Pb3CdSe4 (space group C2/m), +3% biaxial strain in the (100) plane by DFT (PBE) -> volume 29.4 Å³ per atom
Fe10Y9Si10 (space group No. 71) by DFT (PBE) -> volume 16.7 Å³ per atom